{"compound": "Zn4P2ClI", "space_group": "R-3m", "method": "GGA-PBEsol", "V/N [Å3/atom]": 18.9}
{"compound": "V-Cu compound VCu8", "space_group": "I4/mmm", "method": "HSE06 hybrid DFT", "remark": "not the ground state", "magnetization M [μB per atom]": 0.34}
{"compound": "cesium indium copper selenide CsInCuSe2", "space_group": "Cmme", "method": "r2SCAN+SOC", "formation energy [eV per atom]": -0.55}
{"compound": "Cs4Ca2Cl4IBr3", "space_group": "Amm2", "system": "+1% uniaxial strain along [010]", "method": "RS-DDH", "remark": "doubtful: differences from other cells or methods may come from unequal k-meshes, smearings or other settings", "calculated bandgap energy [eV]": 6.86}